Calculated properties

Compound & Space group & Case & Theory & Bulk modulus [GPa] \\
\hline
monoclinic Zr$_{3}$CoBi & P2$_{1}$/m & - & PET-OMat-S (machine-learned potential) & 85 \\
YScSe & P4/nmm & on the lattice of YScTe & GGA-PBEsol & 39 \\